Relaxed structures from a DFT study of an N dangling bond (backed by two Si and one Al) near the interface of Si3N4 on the polar faces of Al0.25Ga0.75N

They can include metastable forms and reference structures, such as a clean host or a free molecule. Learned potentials proposed many of the starting structures, and made any amorphous part.

A reaction's end (Al20Ga55H21N146Si50), relaxed in HSE06:
292
Lattice="11.4786 0 0 -0.4415 11.4701 0 -0.3003 -0.2072 23.7841" pbc="T T T"
H 7.304 10.317 0.021
N 10.198 1.203 0.475
N 0.039 6.633 0.534
N 9.174 4.41 0.679
N 6.992 1.981 0.803
N 3.831 2.715 0.833
N 0.751 3.524 0.836
N 6.089 5.027 0.766
N 2.124 8.902 0.847
N 10.564 9.684 0.83
N 4.305 11.077 0.771
N 8.306 7.374 0.921
N 5.245 8.043 0.917
N 1.637 0.418 0.96
N 3.1 5.807 0.965
N 7.473 10.422 1.009
Ga 8.744 2.499 1.245
Ga 10.141 7.859 1.334
Al 9.253 10.972 1.322
Ga 6.539 0.275 1.423
Ga 3.364 0.895 1.438
Al 0.406 1.68 1.357
Ga 5.687 3.192 1.399
Ga 10.952 4.874 1.394
Ga 7.834 5.574 1.442
Ga 1.788 7.052 1.374
Al 0.84 10.191 1.426
Ga 2.579 4.095 1.459
Al 4.764 6.269 1.455
Ga 6.989 8.633 1.546
Ga 3.901 9.331 1.497
N 9.23 10.939 3.24
N 0.36 1.757 3.275
N 8.794 2.516 3.255
N 10.966 4.847 3.308
N 10.105 7.842 3.294
N 0.864 10.077 3.333
N 6.529 0.205 3.372
N 3.497 0.955 3.385
N 5.663 3.321 3.359
N 2.578 4.054 3.406
N 7.828 5.547 3.366
N 4.829 6.329 3.376
N 1.735 7.114 3.371
N 3.9 9.322 3.422
N 6.951 8.614 3.454
Ga 1.69 0.448 3.919
Ga 10.101 1.244 3.944
Ga 7 2.012 3.93
Al 3.043 5.829 3.919
Ga 10.55 9.648 3.932
Ga 3.905 2.755 3.993
Ga 0.806 3.522 3.966
Ga 9.206 4.287 3.951
Al 6.091 5.055 3.975
Ga -0.03 6.608 3.992
Ga 8.334 7.341 3.976
Al 5.218 8.079 4.015
Al 2.142 8.854 3.999
Ga 7.456 10.436 3.972
Ga 4.348 11.144 4.038
N 3.002 5.841 5.847
N 1.701 0.462 5.895
N 10.103 1.228 5.898
N 6.992 1.956 5.906
N 3.899 2.748 5.937
N 0.78 3.544 5.922
N 9.257 4.298 5.902
N 6.111 5.04 5.86
N -0.027 6.558 5.941
N 8.341 7.359 5.912
N 5.196 8.128 5.893
N 2.168 8.852 5.9
N 10.54 9.651 5.883
N 7.426 10.456 5.925
N 4.373 11.129 5.99
Al 6.55 0.211 6.539
Ga 8.766 2.498 6.514
Ga 5.673 3.257 6.535
Ga 2.574 4.052 6.526
Al 10.988 4.801 6.524
Ga 7.878 5.557 6.496
Ga 4.776 6.318 6.514
Al 1.727 7.092 6.492
Ga 10.118 7.872 6.533
Ga 6.98 8.641 6.501
Al 3.899 9.364 6.525
Ga 0.837 10.147 6.55
Ga 9.217 10.915 6.543
Ga 3.459 0.962 6.572
Ga 0.392 1.738 6.56
N 10.999 4.789 8.419
N 7.833 5.552 8.431
N 1.733 7.092 8.38
N 6.953 8.623 8.443
N 3.928 9.328 8.414
N 6.54 0.212 8.451
N 3.434 0.994 8.541
N 0.425 1.7 8.533
N 8.762 2.5 8.46
N 5.638 3.28 8.497
N 2.619 4.006 8.488
N 4.831 6.311 8.469
N 10.113 7.909 8.473
N 0.853 10.193 8.52
N 9.219 10.913 8.495
Ga 9.206 4.314 9.027
Ga -0.029 6.603 9.03
Ga 8.321 7.357 9.015
Al 5.228 8.085 9.028
Ga 10.096 1.234 9.106
Ga 6.987 1.999 9.091
Al 3.903 2.757 9.108
Ga 0.849 3.518 9.135
Al 6.111 5.034 9.05
Ga 3.029 5.817 9.099
Ga 2.159 8.854 9.114
Ga 7.438 10.398 9.075
Ga 4.312 11.116 9.084
Al 1.724 0.452 9.174
Ga 10.57 9.688 9.188
N 9.203 4.315 10.948
N 6.136 4.995 10.939
N 8.35 7.381 10.921
N 5.224 8.075 10.901
N 3.91 2.763 11.014
N 2.973 5.845 11.045
N -0.011 6.643 10.95
N 7.442 10.405 11.046
N 4.283 11.026 11.045
N 1.704 0.458 11.105
N 10.077 1.293 11.051
N 7.043 1.974 11.083
N 0.825 3.5 11.133
N 2.171 8.809 11.063
N 10.567 9.754 11.204
Ga 6.489 0.165 11.534
Ga 10.975 4.873 11.531
Al 8.803 2.585 11.571
Ga 5.674 3.241 11.631
Ga 7.864 5.621 11.58
Ga 4.791 6.275 11.58
Ga 10.103 7.898 11.609
Ga 6.981 8.581 11.566
Ga 3.492 0.967 11.697
Al 0.362 1.713 11.651
Al 1.677 7.081 11.695
Al 3.917 9.2 11.668
Ga 9.149 11.017 11.731
Ga 2.607 4.069 11.789
Ga 0.954 10.111 11.878
H 0.23 1.509 13.227
H 3.852 1.15 13.308
N 8.957 2.957 13.372
N 6.071 -0.037 13.457
N 10.8 5.213 13.456
N 8.083 5.773 13.487
N 5.085 6.068 13.457
N 9.971 7.825 13.499
N 6.957 8.295 13.453
N 4.023 8.602 13.482
H 4.935 10.679 13.499
N 1.375 7.186 13.552
N 5.574 3.132 13.741
N 2.958 4.281 13.665
N 9.017 0.003 13.812
N 1.569 9.855 13.794
H -0.011 4.554 13.88
Si 9.161 4.58 13.925
H 6.544 3.386 13.954
Si 8.37 7.419 14.002
Si 5.414 7.653 14.013
Si -0.218 6.866 14.116
Si 4.561 4.664 14.219
H 0.448 2.654 14.304
Si 2.458 8.377 14.26
H 9.33 10.978 14.346
Si 5.543 1.391 14.481
Si 8.852 1.735 14.54
Si 6.991 11.18 14.544
N 0.555 3.39 15.011
N 7.243 1.384 15.058
Si 2.175 3.91 15.126
Si 0.891 10.602 15.096
N 1.518 0.808 15.377
N 10.663 10.657 15.522
N 9.197 4.316 15.591
N 3.374 2.736 15.704
N 5.665 7.663 15.74
N 8.446 7.85 15.715
N 4.655 0.473 15.775
N 10.09 1.842 15.758
N 6.583 10.181 15.814
N -0.402 6.791 15.868
Si 10.612 3.464 16.022
N 4.692 4.835 15.954
N 2.8 8.054 15.998
Si -0.105 0.811 16.129
Si 3.006 1.182 16.151
H 9.033 5.106 16.199
N 1.938 5.254 16.255
Si 7.011 8.569 16.292
Si 9.791 7.582 16.746
Si 4.357 7.94 16.735
N 1.271 10.029 16.739
Si 4.522 3.352 16.848
Si 5.251 10.861 16.795
H 6.411 2.069 16.943
Si 0.481 5.758 17.001
Si 3.43 5.405 17.057
Si -0.378 10.201 17.141
Si 2.493 9.157 17.428
N 4.227 9.583 17.388
N 11.058 4.218 17.466
N 5.677 2.366 17.585
H 6.8 6.055 17.7
N 2.577 1.363 17.792
N 10.286 8.919 17.783
N -0.157 0.318 17.853
N 9.391 6.434 17.945
N 6.833 0.129 18.034
N 4.045 6.712 17.952
N 7.065 8.768 18.008
N 3.483 4.012 18.061
H 2.012 0.63 18.192
N 0.593 6.75 18.438
H 8.718 2.154 18.573
Si 7.922 5.997 18.652
Si 7.357 10.362 18.729
Si 2.666 2.737 18.801
Si 10.055 3.897 18.903
Si 5.893 1.286 19.018
N 9.645 2.216 18.978
N 8.348 4.434 19.201
Si 10.56 6.518 19.226
N 2.098 8.849 19.177
Si 10.356 0.688 19.272
N 8.966 10.678 19.35
Si 10.099 9.302 19.482
Si 6.491 8.127 19.571
Si 4.262 6.286 19.669
N 4.974 -0.06 19.814
N 1.296 3.036 19.83
Si 1.594 7.271 19.782
N 10.925 4.984 19.932
N 3.814 2.296 19.977
N 5.414 4.911 20.03
N 2.553 5.866 20.125
N 7.489 6.864 20.104
N 4.885 7.93 20.125
N 6.392 2.491 20.228
N 9.888 7.78 20.168
N 6.632 9.757 20.17
Si 7.097 4.063 20.297
N 2.131 0.324 20.358
N -0.034 9.895 20.431
Si 1.71 10.066 20.416
Si 1.118 4.665 20.468
Si 4.888 3.373 20.614
Si 3.763 0.734 20.656
Si 4.775 9.742 20.652
Si 1.121 1.603 20.908
N 10.982 0.937 20.998
H -0.392 10.705 20.95
Si 8.685 7.378 21.32
H 0.14 8.224 21.346
N 0.688 7.366 21.398
N 3.133 9.894 21.515
Si 7.255 10.093 21.768
N 8.369 0.278 22.022
N 7.342 4.327 22.036
N 0.767 4.831 22.182
N 9.539 6.033 22.214
N 8.192 8.745 22.177
H 7.564 0.827 22.34
N 4.06 0.942 22.333
N 4.502 3.645 22.27
N 5.524 10.15 22.254
Si 9.807 1.256 22.377
N 1.662 2.298 22.397
N 10.104 3.035 22.384
H 5.455 6.14 22.396
Si -0.173 6.242 22.492
Si 8.953 4.407 22.689
Si 5.757 4.751 22.794
Si 4.046 10.829 22.804
Si 3.416 2.413 22.897
Si 0.364 3.351 22.896
H 1.892 8.684 23.611
H 10.218 9.461 23.592
H 7.952 7.33 23.696
H 4.975 7.887 23.682
